Simulation summary

Formula & Space group & Case & Method & Result \\
\hline
(10$\bar{1}$0)-oriented 2H-gallium antimonide surface & - & 3.7 Å film & PET-MAD-S 1.6 (machine-learned potential) & surface energy 0.42 J/m2 \\
indium gallium aluminum phosphide InGaAlP$_3$ & Cm, No. 8 & (010) facet, 5.9 Å film & HSE06@PBE & ionization potential 5.90 eV \\
Ag-Cu-Al compound AgCuAl$_2$ & Pmmm, No. 47 & (110) facet, 6.1 Å film & DFT-LDA & density of states within about 0.2 eV of the Fermi level 0.348 states/eV per atom \\
rhenium germanide ReGe$_2$ & C2/m, No. 12 & (100) facet, 8.0 Å film & r2SCAN meta-GGA & mean distance to the nearest neighbour 2.520 Å; distance between the film's outermost nuclei 6.034 Å; shortest distance between two atoms 2.464 Å \\